compound & space group & case & theory & remark & result \\
\hline
the reaction CH3OH* → CH2OH* + H* on Ni/Si-terminated NiSi(111) & - & - & harmonic transition-state theory on RPBE//rev-vdW-DF2 & - & lg(k_fwd/s⁻¹) at 200 °C -1.7; lg(k_fwd/s⁻¹) at 300 °C 0.9; lg(k_fwd/s⁻¹) at 400 °C 2.7; log10 of the reverse rate coefficient in s⁻¹ per surface site at 300 °C, for unit coverages of the reacting species -2.2; log10 of the reactive sticking probability at 300 °C -13.9 \\
gas-phase DEA pathway from H2SO4 to the fragment anion OH⁻ and its neutral counterpart SO2(OH) & - & parent molecule: sulfuric acid & r²SCAN-D4//ωB97X-D3(BJ) & not checked against measurements & thermodynamic threshold (T = 0 K) 2.00 eV \\
Mo(CO)6 on a β-Si3N4(0001) substrate with OH and NH areal densities of 6.0 and 6.0 nm⁻², respectively & - & coverage 0.67 per nm², intact & RPA@PBEsol//r²SCAN+rVV10 & not checked against measurements; the surface is metastable, as it has a lower form & energy of adsorption, negative when adsorption is favorable -0.52 eV \\
hydroxylated m-HfO2(-111) with terminal and bridging OH coverages of 2.3 and 2.3 nm⁻² & - & C atom (in C6H18N3Zr; bonded to 3 H and N; one of 6 alike) of the adsorbed product of the step O-H* + Zr(NMe2)4 → O-Zr(NMe2)3* + HNMe2, coverage 0.76 per nm² & r²SCAN+rVV10 & the product may have lower forms & minimum C–H bond length 1.09 angstrom; max. C-H bond distance 1.10 angstrom; bond distance R(C–N) 1.46 angstrom; z coordinate relative to the highest non-hydrogen atom of the slab without adsorbate 3.4 angstrom \\
first transition state in the aqueous cleavage of the Si-N bond of Si(NH2)2(OH)-NH2 (a cluster model of silicon nitride) by F⁻ & - & 3 further explicit waters, etchant at 1 mol/L, associative path; at this point: Si-F forms & ωB97M-V/SMD//B3LYP-D4 & - & Wiberg bond index of the Si–N bond to the leaving group 0.72; partial charge on the central Si from IAO population analysis 1.78 e; IAO charge on the leaving N -1.01 e; Wiberg bond index of the forming Si–F bond 0.18 \\
amorphous In-Ga-Zn oxide (In:Ga:Zn = 2:2:1) & - & Zn atom (bonded to 4 O at 1.94 to 2.09 Å), defect-free, quenched sample 4 & r²SCAN with semicore states & such values missed their lab check; a learned potential made the glass & C_Q (e²qQ/h) of ⁶⁷Zn -21.5 MHz \\
interlayer of oxygen (27.8 atoms/nm²) sandwiched between Si-terminated (111) surfaces of fluorite-structure CoSi2 & - & listed from the bottom up, close-packed rows parallel, the two leads aligned & PBEsol + Landauer transport & the same calculation in r2SCAN missed its lab check on sharp joins of pure metals; an idealized interface; may not be converged; tunneling, so only an order of magnitude; a lower structure may exist & areal resistance 12000 fΩ m²; mean probability of electron backscattering at the interface 100 %; Landauer conductance per unit area 8.355e-05 ×10¹⁵ S/m² \\
trigonal tellurium & P3121 & interstitial C & HSE & an unsure finite-size correction; a lower state may be missing; spin-orbit coupling matters here, and is left out; a charge may not be stable; this method missed its lab check & (2-/1-) level relative to the valence band maximum 0.65 eV; (2-/1-) level's depth below the conduction band minimum 0.07 eV \\
wurtzite GaN with Ca on 25% of the cation sites and Zr on 25% of the cation sites & - & stress-free, one quasi-random Ga24Ca12Zr12N48 cell & r²SCAN & the same calculation in r2SCAN+rVV10 missed its lab check & electronic dielectric constant in the basal plane 5.95; optical dielectric constant along the c-axis 6.06 \\
Rh(acac)3* → Rh(acac)2* + acac* on H-precovered Rh(111) (5.1 H/nm²) & - & 1.57 nm² cell, acac: acetylacetonate & harmonic transition-state theory on rev-vdW-DF2 & this method missed its lab check on clean surfaces' barriers; any barrier to entering the layer is left out; DFT didn't follow the whole path; may be too fast, as any rise to the separated fragments isn't counted & log10 of the reactive sticking coefficient at 300 °C, neglecting site blocking by the layer 0.0 \\
gas-phase electron-impact dissociative ionization e + GeBrI3 → GeBrI2⁺ + I + 2e & - & - & PBE0-D3(BJ)//ωB97X-D3(BJ) & not checked against measurements & thermodynamic threshold (T = 0 K) 10.10 eV \\
Mo(C6H6)2(ads) on Mo3Si(110) with Si termination & - & - & RPBE//rev-vdW-DF2 & the same calculation in rev-vdW-DF2 missed its lab check & Ead (negative = bound) -0.03 eV; E_form (ref. Mo(s), CH4(g), H2(g)) 15.82 eV \\
cyclo[CCHCHCHCHCH](a) → CHCHCHCHCHC(a) step on a TiN(100) slab with mixed N–Ti termination & - & - & rev-vdW-DF2 & this method missed its lab check & activation energy (Ea) relative to the adsorbed reactant state 2.14 eV \\
gaseous W(NO)⁺ & - & quintet, cation of: nitrosyltungsten & ωB97X-D3(BJ) & a ground state's spin is unsure & harmonic vibrational frequency of mode 1 of 4 (ascending order) 348 1/cm; harmonic vibrational frequency of mode 2 of 4 (ascending order) 357 1/cm; harmonic vibrational frequency of mode 3 of 4 (ascending order) 527 1/cm; harmonic vibrational frequency of mode 4 of 4 (ascending order) 1772 1/cm \\
gas-phase dissociative ionization e⁻ + SiMe3(nPr) → SiMe2(nPr) + CH3⁺ + 2 e⁻ & - & - & r²SCAN-D4//ωB97X-D3(BJ) & not checked against measurements & thermodynamic threshold (T = 0 K) 13.78 eV \\
gas-phase reaction AlF3 + H2S → AlF2(SH) + HF & - & - & PBE0-D3(BJ) & - & size of the imaginary frequency along the reaction coordinate at the transition state 334 1/cm; S···H separation in the TS structure for the bond undergoing scission 1.789 angstrom; Al···F separation in the TS structure for the bond undergoing scission 1.864 angstrom; length of the incipient F-H bond at the first-order saddle point 1.082 angstrom; length of the incipient Al-S bond at the first-order saddle point 2.284 angstrom \\